NiSe [F-43m] (on the lattice of CuSe) was studied in PBEsol, where its elastic constant C44 equals 20.82 GPa, its maximum site-projected spin moment equals 0.000 μ_B, its ν (Hill average) equals 0.380, its longitudinal acoustic velocity (polycrystalline average) equals 3.884 km/s, its transverse elastic wave velocity in the polycrystal equals 1.707 km/s and its elastic Debye temperature θD equals 212.0 K.
Within PET-OMat-S (machine-learned potential), SnCdW₆Se₆ [P6̄, hexagonal] is found to have an elastic constant C44 of 19.56 GPa.
Al₂InSb₃ [P3m1, trigonal] was studied in PET-MAD-S 1.6 (machine-learned potential), where its elastic constant C44 equals 20.48 GPa.
Within MACE-MPA-0 (machine-learned potential), Al₃FePt₄ [P3m1, trigonal] is found to have an elastic constant C44 of 54.01 GPa.